nitrided SiO2 on Si(110), O atom (bonded to 2 Si at 1.62 to 1.66 Å with an angle of 145°; 3.4 Å from the defect's centre; 0.5 Å into the amorphous SiO2 from the interface) at a Si dangling bond (backed by three Si, a centre of the Pb family) (charge 0; spin moment 1 μB; 1.0 Å into the Si from the interface) in a stack
functional: PBEsol ΔSCF on HSE06 geometries
remark: atoms' shifts narrowly missed their lab check; one small model of the interface; the mean of any spin-split line
ΔBE (O 1s, same atom, with defect minus without): -0.01 eV

amorphous SiO2 with 2.1 OSiMe3 and 2.1 OH per nm², O atom (in CH2O2; bonded to C, and to Si of the surface) of reacted HCOOH (turned into C2H5O2 (with CH3 from the slab, on Si)), coverage 0.69 per nm²
functional: PBEsol ΔSCF on r²SCAN+rVV10 geometries
remark: not checked against measurements; one small patch, and a learned potential made the glass; the surface is metastable, as it has a lower form; other products may be lower
O 1s BE shift (reference: O attached to C in HCOOH vapor): -2.28 eV

gallium zinc oxide (amorphous, 2 Ga per 1 Zn), O atom (neighbours Ga at 1.90 Å (which has 4 O), Zn at 1.98 Å (4 O), Zn at 2.05 Å (4 O), Zn at 2.10 Å (4 O); 1.75 Å from the defect) at an O vacancy (charge +2; the missing O was bonded to 2 Ga and 2 Zn; nearest metals Ga at 1.8 Å, Zn at 2.3 Å, Zn at 2.6 Å, Ga at 2.6 Å and Zn at 3.0 Å)
functional: r²SCAN ΔSCF
remark: not checked against measurements; a learned potential made the glass; includes a lasting rearrangement of the glass; without the cell's charged background, about 0.2 eV higher per unit of positive charge
O 1s binding energy relative to the average for oxygen in the defect-free film: 0.35 eV

amorphous multicomponent oxide with In, Ga and Zn cations in a mole ratio of 2:1:3, O atom (neighbours Zn at 2.02 Å (which has 4 O), Zn at 2.04 Å (4 O), In at 2.12 Å (5 O), Zn at 2.21 Å (5 O); 2.69 Å from the defect) at an O vacancy (charge +2; the missing O was bonded to 2 In and 1 Zn; nearest metals Zn at 2.1 Å, In at 2.2 Å, In at 2.3 Å, In at 3.3 Å and Zn at 3.5 Å)
functional: LAK ΔSCF on r²SCAN geometries
remark: not checked against measurements; a learned potential made the glass; without the cell's charged background, about 0.2 eV higher per unit of positive charge
O 1s binding energy relative to the average for oxygen in the defect-free film: 0.03 eV

monoclinic ZrO2(010) between TiN(001) electrodes with 5.5 more O per nm², O atom (bonded to 4 Zr at 2.16 to 2.46 Å; 2.8 Å from the defect's centre; 4.4 Å into the monoclinic ZrO2(010) from the electrode's outer plane) at Cl on O's site (2.1 Å into the monoclinic ZrO2(010) from the electrode's outer plane) in a stack
functional: r²SCAN ΔSCF
remark: atoms' shifts narrowly missed their lab check; one small model of the interface; the shift's zero is unsure by a few tenths of an eV
O 1s binding energy shift referenced to the average in defect-free monoclinic ZrO2(010) at 3–5.5 Å from the metal: 0.03 eV

a-Al2O3 on a-InGaZnO4, O atom (bonded to 1 Ga at 1.82 Å, 1 Al at 1.82 Å and 1 In at 2.15 Å; 2.6 Å from the defect's centre; 0.2 Å into the amorphous Al2O3 from the interface) at an O vacancy with added N (charge -1; 2.6 Å into the amorphous Al2O3 from the interface) in a stack
functional: HSE06 ΔSCF
remark: atoms' shifts narrowly missed their lab check; one small model of the interface; includes a wider rearrangement of the stack; the band offset between the layers probably has the wrong sign
ΔBE(O 1s) vs. the interior mean of defect-free amorphous InGaZnO4: 0.22 eV

bare (10-10) face of GaN, O atom (in C5H7O2; bonded to C, and to Ga of the surface; one of 2 alike) of reacted acetylacetone (enol) (split into C5H7O2 (on Ga) and H (on N)), adsorbate coverage of 1.01 per nm²
functional: r²SCAN ΔSCF on r²SCAN+rVV10 geometries
remark: not checked against measurements; other products may be lower
O 1s core-level shift vs. C-bonded O in gaseous Hacac: -0.52 eV
initial-state part of the O 1s shift (relative to O bonded to C in gaseous Hacac): 0.96 eV
final-state (screening) part of the O 1s shift (relative to O bonded to C in gaseous Hacac): -1.48 eV

hydroxylated α-Al2O3(0001) surface with 15.3 bridging OH groups per nm², O atom (bonded to C and Ti; accepting 2 H bonds from O; one of 4 alike) of intact adsorbed Ti(OiPr)4, adsorbate coverage of 0.73 per nm²
functional: HSE06 ΔSCF on r²SCAN+rVV10 geometries
remark: not checked against measurements
core-level O 1s binding-energy shift (relative to O bonded to C and Ti in gaseous Ti(OiPr)4): -0.75 eV

amorphous In-Zn oxide (In:Zn = 1:1), O atom (neighbours Zn at 1.94 Å (which has 4 O), Zn at 1.97 Å (4 O), In at 2.13 Å (6 O); 2.43 Å from the defect) at an O vacancy (charge +2; the missing O was bonded to 4 In; nearest metals In at 2.1 Å, In at 2.3 Å, In at 2.3 Å, In at 2.6 Å and Zn at 3.0 Å)
functional: r²SCAN ΔSCF
remark: not checked against measurements; a learned potential made the glass; without the cell's charged background, about 0.2 eV higher per unit of positive charge
O 1s binding energy relative to the average for oxygen in the defect-free film: -0.66 eV

cubic indium phosphide [F-43m, no. 216], defect pair of the H interstitial and O replacing P, charge +2, atom: O with 1 H at 0.98 Å and 2 In at 2.29 Å, part of the defect
functional: r²SCAN ΔSCF
remark: such values missed their lab check; one k-point can split like atoms by about 0.3 eV
O 1s binding energy minus that of oxygen substituting for phosphorus in charge state +1: 1.46 eV
initial-state contribution to the O 1s core-level shift relative to substitutional O on the P site in charge state +1: 0.26 eV
final-state contribution to the O 1s core-level shift relative to O on the P site in charge state +1: 1.20 eV

a-HfO2 on monolayer WSe2, O atom (bonded to 2 Hf at 1.93 to 1.96 Å with an angle of 111°; 1.8 Å into the amorphous HfO2 from the interface) in a stack
functional: HSE06 ΔSCF on HSE06+D3(BJ) geometries
remark: atoms' shifts narrowly missed their lab check; one small model of the interface
core-level shift (CLS) of O 1s from its mean binding energy at interior sites of the amorphous HfO2: -0.91 eV

melt-quenched amorphous InGaZnO4 (quench rate 3 K/ps), O atom (of a hydroxyl; neighbours Ga at 1.92 Å (which has 5 O), In at 2.18 Å (5 O); H at 0.971 Å; 0.97 Å from the defect) at interstitial H (charge -1; as a hydroxyl; nearest metals Ga at 2.4 Å, In at 2.7 Å, Ga at 2.7 Å, In at 2.9 Å and Ga at 3.2 Å)
functional: r²SCAN ΔSCF
remark: a learned potential made the glass; it may ionize in a larger cell; metals trap two of the electrons, and in HSE06 such forms are almost never as stable as charge +1; without the cell's charged background, about 0.2 eV higher per unit of positive charge
O 1s binding energy relative to the average for oxygen in the defect-free film: 1.23 eV